Computed values

B2BaO4 in C2/c; r2SCAN+rVV10; formation energy: -2.91 eV/atom
TiMoPd6 in P63/mmc; DFT-r2SCAN; density: 10.93 g/cm³; cohesive energy: 4.68 eV/atom; states at Fermi level: 0.415 per eV per atom
WSbO5F in Imma; DFT-r2SCAN; density: 4.85 g/cm³; cohesive energy: 5.09 eV/atom
BiLi7O6 in R3; DFT-r2SCAN; formation energy: -1.81 eV/atom
AlBLi2 in F-43m; DFT-r2SCAN; bulk modulus: 78 GPa
TcBe3 in P63/mmc; DFT-PBE; shear modulus: 38 GPa; Young's modulus: 106 GPa
Cs2S4Zn3 in Ibam; r2SCAN+rVV10; volume: 25.1 Å³/atom
Cl6K2Pd in P2_1/c; DFT-PBE; formation energy: -1.20 eV/atom; vs measured: Cl6K2Pd (Fm-3m): formation enthalpy -1187 kJ/mol (single crystal, 298 K)
H5RuSr2 in P4/mmm; DFT-r2SCAN; volume: 13.5 Å³/atom
orthorhombic perovskite GdO3Ru; DFT-r2SCAN; largest atomic moment: 6.84 μB; magnetisation: 1.19 T; size of the spin polarisation at Fermi level: 100 %; lead of parallel spins over the best other order: -9 meV per magnetic atom
Cs2TlBi in Fm-3m; r2SCAN+rVV10; volume: 44.8 Å³/atom
BiRhSe in P213; DFT-r2SCAN; density: 10.19 g/cm³; energy above competing phases: -103 meV/atom; cohesive energy: 3.89 eV/atom; vs measured: density 10.47 g/cm³ (pyrite type, 298 K, ordered, X-ray density)
CsGa7 in R-3m; DFT-PBE; net magnetic moment: 0.00 μB/atom
Eu3(BO3)2 in R-3m; DFT-r2SCAN; net magnetic moment: 1.91 μB/atom
CsMo2O8Pr in Pccm; DFT-HSE06 (remark: 4f moments left out); net magnetic moment: 0.00 μB/atom
BiSbBr2 in C2/m; HSEsol; computed band gap: 1.29 eV
Cd(OH)2 in Pna21; r2SCAN+D4; density: 4.89 g/cm³; energy above competing phases: 25 meV/atom; vs measured: Cd(OH)2 (trigonal, P-3m1): density 4790 kg/m³, or 4.79 g/cm³ (288 K)
MoSnTi in P6_3/mmc; DFT-r2SCAN; largest atomic moment: 0.95 μB; magnetisation: 0.37 T; size of the spin polarisation at Fermi level: 11 %; lead of parallel spins over the best other order: 5.1 meV per magnetic atom
ZnBe2N2 in I4/mmm; DFT-HSE06; formation energy: -0.71 eV/atom
Li5O6Pt in C2/m; DFT-r2SCAN; largest atomic moment: 0.78 μB; magnetisation: 0.00 T; lead of parallel spins over the best other order: -14.4 meV per magnetic atom
La(CN)3 in P63/m; DFT-HSE06; computed band gap: 6.03 eV
AgAuI6Tc in R3; r2SCAN+rVV10; density: 6.52 g/cm³; energy above competing phases: 28 meV/atom; cohesive energy: 2.65 eV/atom
TlAgS in P21/m; r2SCAN+rVV10; computed band gap: 0.67 eV
Mn5O8 in C2/m; r2SCAN+U; lead of parallel spins over the best other order: 5.6 meV per magnetic atom